ZrTiC2 [R-3m] / DFT (LDA) / net magnetization: 0.00 μ_B/atom
lithium gold scandium iodide LiAuSc6I12 [R-3] / r2SCAN+rVV10 / net magnetization: 0.00 μ_B/atom
cadmium zinc telluride CdZnTe2 [Pna21] / HSE06+D3 / net magnetization: 0.00 μ_B/atom
tantalum niobium nitride Ta7Nb12N20 [P63/mmc] / DFT-r2SCAN / net magnetization: 0.00 μ_B/atom
intermetallic CoRh2Zn [Fm-3m] / DFT-r2SCAN / net magnetization: 0.96 μ_B/atom
W3Si8N14 [P-6m2] / DFT-r2SCAN / net magnetization: 0.00 μ_B/atom
Li2Ca2ZnGeAs4 [C2/m] / DFT-r2SCAN / net magnetization: 0.00 μ_B/atom
brownmillerite dicalcium ferrite / r2SCAN+U / net magnetization: 0.00 μ_B/atom
Sr20Ag17Au16 [Cm] / r2SCAN+rVV10 / net magnetization: 0.00 μ_B/atom
lithium protactinium sulfide Li3PaS4 [P2/c] / DFT-r2SCAN / net magnetization: 0.00 μ_B/atom
lead manganese oxide Pb2MnO6 [P42/mnm] / r2SCAN+U / net magnetization: 0.33 μ_B/atom
Hf12Re3Os6Ag5 [Cmmm] / DFT-r2SCAN / net magnetization: 0.00 μ_B/atom
zinc metatitanate [C2/m] / DFT-HSE06 / net magnetization: 0.00 μ_B/atom
magnesium cyanamide [R-3m] / DFT-HSE06 / net magnetization: 0.00 μ_B/atom
Co2Ni2N [Pmma] / DFT-r2SCAN (remark: the magnetic order is undecided) / net magnetization: 0.00 μ_B/atom
sodium mercury aluminum oxide NaHg2AlO4 [P2/c] / DFT-r2SCAN / net magnetization: 0.00 μ_B/atom